First-principles data

cleavage of the Ga–O bond of Ga(OH)₂(H₂O)–OSi(OH)₃, a molecular model of gallium silicate, by HF together with H₃O⁺ in water, microsolvated by 3 additional H2O, c(preassociated etchant) = 1 mol/L, entering ligand first adds to the metal center | ωB97M-V/C-PCM//B3LYP-D4 (remark: this method missed its lab check; includes the metal's uptake of water; the metal may hold too few waters; forms with a further bridge, which can be much lower, were left out) | free energy of the pre-reaction complex with respect to the isolated reactants at 25 °C -52.0 kJ mol⁻¹ | ΔG(INT1) at 25 °C relative to separated reactants (scissile bond intact, incoming non-water ligand coordinated to the metal) -98.1 kJ mol⁻¹ | ΔG of TS2 vs. separated reactants (H transfer, 25 °C) -52.0 kJ mol⁻¹ | Gibbs free energy change at 25 °C from the separated reactants to the second intermediate, with the bond intact and a new non-water ligand on the metal center -63.4 kJ mol⁻¹ | Gibbs free energy change from the isolated reactants to transition state 3 (gallium–oxygen bond scission) at 25 °C -36.3 kJ mol⁻¹
a (111) superlattice of perovskite CaTiO3 and CaHfO3, 2 and 2 cation planes in turn, stress-free, space group Pc, pseudocubic axes a ≤ b ≤ c, single domain at 0 K and fixed strain | GGA-PBEsol (remark: the same calculation in r2SCAN+rVV10 missed its lab check; r2SCAN+rVV10 overestimates undoped CaTiO3's permittivity) | relative permittivity perpendicular to the layers, evaluated between ±1 MV/cm 60.1 | polarization induced by 1 MV/cm normal to the layers, in the stiffer sense 5.23 μC/cm² | Wst at 1 MV/cm out of plane, in the stiffer sense 2.60 J/cm³ | ΔP at 1 MV/cm normal to the layers, softer sense 5.24 μC/cm² | Ue at 1 MV/cm, field normal to the layers in the softer sense 2.60 J/cm³
antimony at the coincidence-lattice interface of molybdenum (110) with the titanium-terminated (111) face of TiN, Γ = 1/0.98 atoms/nm², 14:13 interface supercell, twisted by 0.8°, TiN lattice strained 0.2% and -2.7% | r²SCAN (remark: this method missed its lab check; an idealized interface, with no sites tried inside the TiN) | Rice-Wang embrittlement energy per solute atom, signed negative for embrittlers and positive for cohesion enhancers, solute ending up on the TiN fracture surface -1.75 eV | change in Griffith work of interfacial separation due to the solute, per unit area, solute on the TiN free surface after cleavage -0.29 J/m2
pristine amorphous Al₂O₃ surface, one impact of a neutral 15 eV Ar atom, normal incidence, aimed 0.1 Å from the highest atom (O), path passing 0.10 Å from O at the top and 1.49 Å from Al 0.5 Å below the top, slab at 0 K, depth below the host's highest atom (negative above) | r2SCAN molecular dynamics (remark: the total energy wasn't well conserved; one trajectory, not a mean; a learned potential made the glass) | instantaneous projectile kinetic energy (t = 97.1 fs) 0.04 eV | instantaneous projectile kinetic energy (t = 138.9 fs) 0.16 eV | instantaneous projectile kinetic energy (t = 180.9 fs) 0.20 eV | instantaneous projectile kinetic energy (t = 222.9 fs) 0.21 eV | instantaneous projectile kinetic energy (t = 264.9 fs) 0.20 eV | instantaneous projectile kinetic energy (t = 306.9 fs) 0.18 eV